KAuS [Cmcm], -0.8% uniaxial strain along [001] / DFT (PBEsol) (remark: without LO-TO splitting) / highest-frequency Γ mode without LO–TO splitting: 331 1/cm
MgZnSeTe [Pmm2], +1.5% biaxial strain in the (001) plane / DFT (r2SCAN) / hole effective mass (harmonic mean over directions): 0.388 m0 / elastic strain energy: 2.027 meV atom⁻¹ / mean in-plane stress (negative in compression): 0.820 GPa
C5GeSi6 [P31m] / MACE-MPA-0 (machine-learned potential) / atomic volume: 12.2 Å³/atom
HfSe2SnTe2, 2D sheet, fixed HfTiSe2Te2 cell / DFT (r2SCAN) / WF: 5.04 eV
ZrTiS4 [P-3m1], +3% biaxial strain in the (0001) plane / LDA+U / calculated smallest direct gap: 0.270 eV
MnFeP2O6, sheet / hybrid DFT (HSE06) / calculated bandgap: 0.00 eV
Y4AlGaN6 [Cm] / DFT (PBE) / calculated bandgap: 1.73 eV
Ga5Hg [P-6m2] / DFT-LDA / calculated bandgap: 0.00 eV
GeSi [Amm2], biaxially strained by +2.4% in the (100) plane / DFT (PBE) / atomic volume: 23.0 Å³/atom
Ge3N8Si2Sn [Pm], biaxially strained by +0.5% in the (001) plane / DFT-LDA (remark: doubtful) / hole effective mass (harmonic mean over directions): 2.224 m0
NbO5Ta [Pm], under uniaxial strain of +1% in the [100] direction / GW (G₀W₀@PBE) / calculated bandgap: 3.08 eV
HfNb2O9Sr3 [P-3m1] / SevenNet-l3i5 (machine-learned potential) / bulk modulus: 168 GPa